Computed values

Crystal  Symmetry  Method  Result
Gd4Pd3PtBi4  No. 215  DFT-PBEsol  cell volume per atom 24.7 A^3/atom
Sr4HfGe3O12  P-1  DFT-PBEsol  compression modulus 174 GPa